F1 Gd1 Se1 (No. 129) / HSE06 / calculated energy gap 1.8 eV
vanadium monoboride (No. 62) / r²SCAN / K$_0$ 287 GPa
Pd1 Ta1 (No. 129) / PBEsol / E$_{form}$ -0.4 eV/atom
Cu2 Se2 Sn1 Te2 Zn1 (No. 1), nonmagnetic calculation / r2SCAN+rVV10 / E$_{form}$ -0.3 eV/atom
Ge1 Si7 (No. 215), temperature: 300 / Boltzmann equation in the hybrid HSE06 / average lattice thermal conductivity at 300 K from the Boltzmann transport equation (HSE06) 70.88 W/(m·K) / smallest eigenvalue of κ$_{lat}$ (HSE06, phonon BTE, T = 300 K) 70.88 W/(m·K) / ratio of κ$_L$ along the most conductive direction to that along the least conductive at 300 K (Boltzmann transport, HSE06) 1.00 / mean relative phonon linewidth at 300 K (BTE, HSE06) 0.30 % / relative coherence contribution to the lattice thermal conductivity at 300 K (BTE, HSE06) 0.34 %
S3 Tl3 Y1 (No. 11) / HSE06 / calculated energy gap 1.9 eV
Ca7HgTa32O88 (P312) / r²SCAN / E$_{form}$ -3.2 eV/atom
Li3 Pt2 Y1(0001) slab (No. 164) / r²SCAN / electron work function 2.8 eV